With PBEsol on rescaled r2SCAN geometries, we obtain for the Cu-S pair (Cu on Ru's site and S on Ru's site) in ruthenium metal (Ru) (space group P6$_3$/mmc) (96-site supercell, pair separation 3.42 Å, lattice-site separation 3.79 Å, 4 common host neighbors) (remark: the same calculation in r2SCAN missed its lab check on indium's pairs in Cu and Ag) a binding energy (positive if they attract) of 0.065 eV.